Simulation summary

* CaO2 [C2/c], -4.5% biaxial strain in the (001) plane: PET-OMat-S (machine-learned potential) V/N 12.0 Å3/atom
* Ba₂Y₂LiAg₃ [I4mm], -1.5% uniaxial strain parallel to [001]: GGA-PBEsol lowest zone-centre optic mode frequency (negative when imaginary) 45.42 1/cm